monoclinic ZrO2, Sn incorporated on the Zr sublattice (Sn_Zr), charge +1, spin 1/2, about C1 symmetry, nucleus: Zr with 7 O at 2.05 to 2.27 Å, 2.27 Å from the atom with the most spin by HSE06 => ⁹¹Zr nuclear quadrupole coupling constant (NQCC) -32.9 MHz, nuclear quadrupole coupling asymmetry η 0.58, site spin magnetisation (Voronoi-cell integration) -0.013 electrons, l = 0 projected spin population in the atom's PAW sphere -0.002 electrons, atomic p spin population ρp (PAW sphere) -0.001 electrons, d-orbital spin population in the atom's PAW sphere -0.010 electrons